Calculated properties

Calculations on Ba4SrInAl5 (space group P-6m2, hexagonal) with DFT (r2SCAN) yield a V/N of 32 Å³/atom.
Calculations on CoIrBi6 (space group C2/m) with r2SCAN+rVV10 yield a mean Co Bader volume of 14.5 Å^3, a mean Ir Bader volume of 23.5 Å^3 and a mean Bi Bader volume of 29.8 Å^3.
With r2SCAN+rVV10, we obtain for InVTe2O8 (space group P21/c) an electron effective mass along a of 1.4 mₑ, an electron effective mass along the b axis of 5.4 mₑ and a m_e* (⊥ ab) of 33 mₑ.
Calculations on Zn2BeO3 (space group Imm2, orthorhombic) with DFT (r2SCAN) yield a C11 of 246 GPa, a C12 of 75.3 GPa, a C13 of 131 GPa, a C22 of 310 GPa, a C23 of 158 GPa and a C33 of 236 GPa.
With r2SCAN+rVV10, we obtain for Rb2KPa3S8 (space group R3m, rhombohedral) a magnetisation μ_0M of 0.051 T and a DOS spin polarization at E_F of 100 %.
Calculations on PbOsBr6 (space group C2/c, monoclinic) with r2SCAN+rVV10 yield a mean Pb Bader volume of 24.5 Å^3, a mean Os Bader volume of 15.3 Å^3 and a mean Br Bader volume of 31.7 Å^3.
Calculations on Ca2Pd2Bi3 (space group C2/m, monoclinic) with r2SCAN+rVV10 yield an interband imaginary permittivity ε″ at 0.5 eV of 55, an interband imaginary permittivity ε″ at 0.75 eV of 46, an interband imaginary permittivity ε″ at 1 eV of 33, an interband imaginary permittivity ε″ at 1.25 eV of 27, an interband imaginary permittivity ε″ at 1.5 eV of 23 and an interband imaginary permittivity ε″ at 2 eV of 17.
With hybrid DFT (HSE06), we obtain for CsCmTe2 (space group P6_3/mmc, hexagonal) a calculated bandgap of 2.0 eV.
With DFT (r2SCAN), we obtain for W2Mn2Fe2GaAl (space group P-4m2, tetragonal) an abs(C_Q) for Al of 0.838 MHz and a highest Al NQR frequency of 0.251 MHz.
Calculations on olivine-type NaSmGeO4 with r2SCAN shifted to the HSE06 gap (remark: 4f levels left out) yield a photon energy hν at the 1 per micron onset of direct absorption of 5.68 eV, a calculated absorption onset relative to the band gap of 0.30 eV, a photon energy hν at the 10 per micron onset of direct absorption of 6.48 eV, a direct optical absorption coefficient α at λ = 589 nm of 0.00 per μm and a limiting efficiency of a 0.5-micrometre-thick solar cell based on the direct absorption spectrum of 0.0 %.
With r2SCAN+rVV10, we obtain for FrK5I6 (space group C2/m, monoclinic) an E_form of -1.7 eV atom⁻¹.
With r2SCAN+U, we obtain for Ca2CrNb2O8 (space group P-1, triclinic) a Cr-site V_zz of 2.33 ×10²¹ V/m², an asymmetry parameter of the electric field gradient at Cr of 0.82, an abs(C_Q) for Cr of 8.46 MHz and a highest Cr NQR frequency of 4.68 MHz.
With DFT (r2SCAN), we obtain for CoPtGeAs (space group P3m1, trigonal) a Co–As nearest-neighbor distance of 2.37 Å, a Co–Ge nearest-neighbor distance of 2.45 Å and a Pt–Ge nearest-neighbor distance of 2.54 Å.
With DFT (r2SCAN), we obtain for VNi4Zn (space group C2/m, monoclinic) a distance between nearest nickel atoms of 2.46 Å, a Ni–Zn nearest-neighbor distance of 2.50 Å and a V–Ni nearest-neighbor distance of 2.50 Å.
Calculations on MgHgS2 (space group R-3m, rhombohedral) with DFT (r2SCAN) yield an ab-plane effective electron mass of 0.59 mₑ and an electron effective mass along the c axis of 0.21 mₑ.
Calculations on Hf4ZnC2Bi (space group P-6m2) with DFT (r2SCAN) yield an E_form of -0.6 eV atom⁻¹.
Calculations on SnGe2Se3 (space group P3m1) with r2SCAN+rVV10 shifted to the HSE06 gap yield a calculated absorption onset relative to the band gap of 0.01 eV, a photon energy hν at the 10 per micron onset of direct absorption of 1.07 eV, a direct optical absorption coefficient α at λ = 589 nm of 59 per μm and a limiting efficiency of a 0.5-micrometre-thick solar cell based on the direct absorption spectrum of 13.7 %.
With r2SCAN+rVV10, we obtain for C22H24N4O4Zn (space group P-1, triclinic) a mean N Bader volume of 14.0 Å^3, a mean H Bader volume of 6.6 Å^3, a mean Zn Bader volume of 8.9 Å^3, a mean C Bader volume of 9.8 Å^3 and a mean O Bader volume of 15.1 Å^3.
Calculations on Hf4PdN2 (space group Cmcm, orthorhombic) with DFT (r2SCAN) yield an orbital-resolved DOS at E_F for Hf 5d (eV⁻¹ per Hf atom) of 0.60, an orbital-resolved DOS at E_F for Pd 4d (eV⁻¹ per Pd atom) of 0.32 and an orbital-resolved DOS at E_F for N 2p (eV⁻¹ per N atom) of 0.093.
With DFT (r2SCAN), we obtain for BeZnSi2As4 (space group I-4, tetragonal) a bulk/shear modulus ratio of 1.44, a longitudinal wave velocity of 5.90 km/s, a transverse acoustic velocity of 3.54 km/s, a mean acoustic wave velocity of 3.92 km/s, a Debye temp. of 429 K and a κ_min of 0.98 W/mK.
With DFT (r2SCAN), we obtain for LaAg2Ga2 (space group I4/mmm) a La-site V_zz of 5.70 ×10²¹ V/m², an asymmetry parameter of the electric field gradient at La of 0.00, an abs(C_Q) for La of 28.4 MHz, a highest La NQR frequency of 6.08 MHz, an Ag-site V_zz of 0.55 ×10²¹ V/m² and an asymmetry parameter of the electric field gradient at Ag of 0.00.
With r2SCAN+rVV10, we obtain for PbHoInBr6 (space group P-31c, trigonal) (remark: 4f levels left out) an energy above hull (E_hull) of 33 meV/atom, a crystal density of 4.91 g/cm³ and a ΔE_f with SOC of -1.402 eV atom⁻¹.
With r2SCAN+rVV10, we obtain for CsAgBaCl4 (space group P2_1/m, monoclinic) an E_form of -2.1 eV atom⁻¹.
Calculations on Mg5PdAu2Sn2 (space group P4/mbm, tetragonal) with DFT (r2SCAN) yield a total DOS at the Fermi energy calculated with SOC of 0.30 per eV per atom.